First-principles data

According to harmonic transition-state theory on rev-vdW-DF2, the reaction Al(hfac)* → Al* + hfac* on Al/Cu-terminated θ-CuAl2(101) (hfac: hexafluoroacetylacetonate) (remark: this method missed its lab check on barriers; the surface itself rearranges; a much lower path may exist) has a log10(k_rev/s⁻¹) at 300 °C, per site at unit coverages of 6.8.
According to DFT-r2SCAN, the tungsten carbide WC in P-6m2 (WC prototype, tensile loading in the [0001] direction at fixed hydrostatic pressure P = 4 GPa, other stresses relaxed, stress and strain referenced to equilibrium at P) (remark: past the first instability in r2SCAN) has a true tensile stress σ at ε = 30% of 115.2 GPa, a true tensile stress σ at ε = 32.5% of 113.7 GPa and a true tensile stress σ at ε = 35% of 110.7 GPa.